Simulation summary

Within B3LYP-D4/C-PCM, the third transition state in the aqueous cleavage of the Sn-O bond of Sn(CH3)(OH)2-OSn(OH)2CH3 (a cluster model of a tin-oxo resist) by HF2⁻ (3 further explicit waters, etchant at 1 mol/L, a path on which the metal first binds the new group; at this point: 2 H transfers) is found to have a Sn-O distance (bond to the leaving group) of 2.152 Å and a magnitude of the imaginary frequency of 530 cm-1.

the first intermediate in the aqueous cleavage of the Sn-O bond of Sn(CH3)(OH)2-OSn(OH)2CH3 (a cluster model of a tin-oxo resist) by oxalic acid (3 further explicit waters, etchant at 1 mol/L, a path on which the metal first binds the new group; at this point: with the bond whole and a new group other than water on the metal) was studied in B3LYP-D4/C-PCM, where its Sn-O distance (bond to the leaving group) equals 1.962 Å.